Al1 Ga3 Pt2 Si2 Sr2 [C2, no. 5] / GGA-PBEsol / density of states N(E) averaged over approximately E_F ± 0.4 eV: 0.391 states/eV per atom / mixing energy relative to SrPtAl2Si and SrPtGa2Si in the I4mm structure: 3.786 meV per atom
Nb6NiAu [Pm-3] / MS-PBEl / density of states N(E) averaged over approximately E_F ± 0.4 eV: 1.157 states/eV per atom
Ta3WC4 [C2/m] / v2-sregTM / density of states N(E) averaged over approximately E_F ± 0.4 eV: 0.347 states/eV per atom
N1 Sn1 Ti2 [P6_3/mmc, no. 194], point defect Pb_Sn, site fraction 1/8 / HSE / density of states N(E) averaged over approximately E_F ± 0.4 eV: 0.472 states/eV per atom
Co8 Nb2 Ta1 W1 [P3m1, no. 156], point defect Zr_Nb (next to 12 Co, 1 Nb and 3 W), site fraction 1/6 / HSE / density of states N(E) averaged over approximately E_F ± 0.4 eV: 0.792 states/eV per atom
Ge4 Ni5 Pd3 [Pm, no. 6], point defect Pt_Pd (site 1 of 3), site fraction 1/6 / SCAN+rVV10 / density of states N(E) averaged over approximately E_F ± 0.4 eV: 0.482 states/eV per atom
2H-NbS2 [P63/mmc], Li substituting for Nb, 1 in 8 / r2SCAN-L / density of states N(E) averaged over approximately E_F ± 0.4 eV: 0.605 states/eV per atom
Zr6AlTe2 [P31m] / GGA-PBEsol / density of states N(E) averaged over approximately E_F ± 0.4 eV: 0.759 states/eV per atom
Y2Ni4ZnGe3 [C222], Al substituting for Ni (site 2 of 3), 1 in 12 / r²SCAN / density of states N(E) averaged over approximately E_F ± 0.4 eV: 0.540 states/eV per atom
C1 In1 Sc3 [R-3m, no. 166], point defect Al_In, site fraction 1/7 / GGA-PBEsol (remark: doubtful: the average over energy may be far from the value at the Fermi level itself, and can even change the other way) / density of states N(E) averaged over approximately E_F ± 0.4 eV: 0.341 states/eV per atom
In1 Pd2 Si1 Sr1 [P4/nmm, no. 129], point defect Ca_Sr, x_Ca = 25% / HSE / density of states N(E) averaged over approximately E_F ± 0.4 eV: 0.425 states/eV per atom
C2 N3 Sc8 [C2/m, no. 12] / LDA (remark: doubtful: the average over energy may be far from the value at the Fermi level itself, and can even change the other way) / density of states N(E) averaged over approximately E_F ± 0.4 eV: 0.577 states/eV per atom